Calculated properties

gaseous Ni(CO)2(NCMe)⁺, doublet, rearranged, cation of: (acetonitrile)dicarbonylnickel
functional: ωB97X-D3(BJ)
Hirshfeld charge on the Ni atom: 0.28 e
Hirshfeld spin population on the Ni atom: 0.92

(001)-oriented polar orthorhombic HfO₂ (space group Pca2_1) between short-circuited (110)-oriented molybdenum electrodes, 8 cation planes thick, bcc Mo strained to fit the film, abrupt single-domain model, polarization counted from cubic fluorite, with 1 O added for each outermost cation at its top interface, at the top electrode
functional: TASK on r2SCAN+rVV10 geometries
remark: the same calculation in r2SCAN+rVV10 missed its lab check; includes any change in the interface's bonding
change in the electron barrier on polarization switching (pointing away from the electrode minus toward it): 0.52 eV

Co-for-Rh substitution at the coincidence-site-lattice interface of RhAl(110) with O-terminated α-quartz SiO₂(0001), one solute atom per 1.25 nm², matched at 10:6 surface cells, rotated by 0°, SiO2 strained by 0.9% and -1.1%
functional: RPBE
remark: not checked against measurements; an idealized interface, with no sites tried inside the SiO2; the partner has distorted
segregation energy from a substitutional site in bulk RhAl (negative if bound) (most stable site): -1.25 eV

vacancy-compensated La-doped Pca2₁ HfO₂, La on 6.25% of cation sites and vacancies on 1.56% of O sites, (001) film at 0% biaxial strain, one quasi-random Hf30La2O63 cell, uniform polarization reversal with oxygen crossing the cation planes, through Pbcm
functional: r2SCAN
remark: not checked against measurements
switching barrier: 166.9 meV per formula unit
energy of the reversed state relative to the start, with the dopants left in place: 6.1 meV per formula unit
spontaneous polarization (half the charge switched along c): 67.9 μC/cm²

gas-phase dissociative electron attachment e⁻ + Mg(EtCp)F → Mg(EtCp) + F⁻
functional: B2GP-PLYP-D3(BJ)//ωB97X-D3(BJ)
remark: not checked against measurements
thermochemical threshold energy at 0 K: 2.71 eV

wurtzite AlN, Ti_Al defect, charge 0, spin 1/2, about Cs symmetry
functional: DD-PBE0 on HSE06 geometries
net spin on all the Al atoms: 0.05 electrons
net spin on all the N atoms: 0.08 electrons
net spin on all the Ti atoms: 0.87 electrons

α-quartz SiO₂(0001) with a geminal silanol density of 9.7 × 10^14 OH/cm², etch step (*O)2SiF(OH) + HF(g) + NH3(g) → (*O)SiF2(OH) + *OH + NH3(g) (HF breaking the Si-O back bond, with NH3 as the proton's relay), 1.44 nm² cell
functional: rev-vdW-DF2//r2SCAN+rVV10
remark: not checked against measurements
reaction energy (from the separated reactants to the separated products): -0.25 eV
reaction energy (from the separated reactants to the adsorbed products, before desorption): -0.27 eV
desorption energy of the gaseous product: 0.02 eV

amorphous indium zinc oxide with an atomic In:Zn ratio of 5:1, O atom (bonded to 2 In and 1 Zn; 1.75 Å from the defect) at interstitial H (charge -1; as a hydroxyl; nearest metals In at 2.6 Å, In at 2.6 Å, In at 2.7 Å, Zn at 2.9 Å and In at 2.9 Å)
functional: HSE06 on r2SCAN geometries
remark: such values missed their lab check; a learned potential made the glass; it may ionize in a larger cell; metals trap two of the electrons, and in HSE06 such forms are almost never as stable as charge +1; includes a lasting rearrangement of the glass
quadrupole coupling C_Q of ¹⁷O: 3.37 MHz